First-principles data

reaction Ir(MeCp)* + O* → Ir* + cyclo[C(CH3)CH(O)CHCHCH]* on Ir(100) | harmonic transition-state theory on r2SCAN+rVV10//rev-vdW-DF2 (remark: the same calculation in rev-vdW-DF2 missed its lab check on barriers; the saddle is only one stage's, and another may be higher; DFT didn't follow the whole path) | log10(kf/s⁻¹) at 200 °C, per site at unit coverages -15.5 | log10(kf/s⁻¹) at 300 °C, per site at unit coverages -10.8 | log10(kf/s⁻¹) at 400 °C, per site at unit coverages -7.5 | base-10 logarithm of the per-site reverse rate constant in s⁻¹ at 300 °C and unit coverages -2.9
reaction Al(CH3CH(CH2)CH3)(dmap)* → Al(dmap)* + CH3CH(CH2)CH3* on Al/Cu-terminated θ-CuAl2(101), dmap: 1-dimethylamino-2-propoxide | harmonic transition-state theory on RPBE//rev-vdW-DF2 | log10(kf/s⁻¹) at 200 °C 2.6 | log10(kf/s⁻¹) at 300 °C 4.4 | log10(kf/s⁻¹) at 400 °C 5.7 | base-10 logarithm of the per-site reverse rate constant in s⁻¹ at 300 °C and unit coverages 3.6
surface dissociation step Hf(NH3)Cl3* + * → Hf(NH2)Cl3* + H* on Hf/N-terminated HfN(100) | harmonic transition-state theory on optB88-vdW//rev-vdW-DF2 (remark: the same calculation in rev-vdW-DF2 missed its lab check on barriers; the barrier may be too low, as DFT didn't follow the whole path) | log10(kf/s⁻¹) at 200 °C 10.8 | log10(kf/s⁻¹) at 300 °C 11.0 | log10(kf/s⁻¹) at 400 °C 11.2 | base-10 logarithm of the per-site reverse rate constant in s⁻¹ at 300 °C and unit coverages -4.8
surface reaction SiH2I2* → SiHI2* + H* over NiSi(111) (Ni/Si termination) at an iPr-dad coverage of 0.6 per nm², 1.54 nm² cell, iPr-dad: 1,4-diisopropyl-1,4-diazabutadiene | harmonic transition-state theory on RPBE//rev-vdW-DF2 (remark: an adsorbed state may be short-lived; a lower path, on which other bonds change too, may exist; further bonds break past the saddle) | log10(kf/s⁻¹) at 200 °C 0.5 | log10(kf/s⁻¹) at 300 °C 2.7 | log10(kf/s⁻¹) at 400 °C 4.2
the reaction CH2CCH* → CH2CC* + H* on Al-terminated Ni2Al3(10-11) | harmonic transition-state theory on rev-vdW-DF2 (remark: this method missed its lab check on barriers) | log10(kf/s⁻¹) at 200 °C -1.8 | log10(kf/s⁻¹) at 300 °C 0.9 | log10(kf/s⁻¹) at 400 °C 2.8 | base-10 logarithm of the per-site reverse rate constant in s⁻¹ at 300 °C and unit coverages 4.1
the reaction CH2C(O)CHCCH* → CH2C(O)CHCC* + H* on Al/Ru-terminated RuAl(110) | harmonic transition-state theory on r2SCAN+rVV10//rev-vdW-DF2 (remark: the same calculation in rev-vdW-DF2 missed its lab check on barriers; the slab's lower magnetic state isn't used) | log10(kf/s⁻¹) at 200 °C 9.5 | log10(kf/s⁻¹) at 300 °C 10.1 | log10(kf/s⁻¹) at 400 °C 10.6 | base-10 logarithm of the per-site reverse rate constant in s⁻¹ at 300 °C and unit coverages 6.5
Al–I bond cleavage in surface-bound Al(N(CH3)2)3I, giving adsorbed Al(N(CH3)2)3 and adsorbed I, on Al/Cu-terminated η2-CuAl(001) (lattice axes b < c < a) | harmonic transition-state theory on r2SCAN+rVV10//rev-vdW-DF2 (remark: the same calculation in rev-vdW-DF2 missed its lab check on barriers) | log10(kf/s⁻¹) at 200 °C 3.2 | log10(kf/s⁻¹) at 300 °C 5.0 | log10(kf/s⁻¹) at 400 °C 6.4 | base-10 logarithm of the per-site reverse rate constant in s⁻¹ at 300 °C and unit coverages 3.2
Ta(CH3O)5* → Ta(CH3O)4* + CH3O* on TaN(10-11) (ε phase, N-term.) | harmonic transition-state theory on optB88-vdW//rev-vdW-DF2 (remark: the same calculation in rev-vdW-DF2 missed its lab check on barriers) | log10(kf/s⁻¹) at 200 °C 8.4 | log10(kf/s⁻¹) at 300 °C 9.1 | log10(kf/s⁻¹) at 400 °C 9.7 | base-10 logarithm of the per-site reverse rate constant in s⁻¹ at 300 °C and unit coverages -2.3 | common logarithm of the reaction probability per molecule striking the surface from the gas at 300 °C 0.0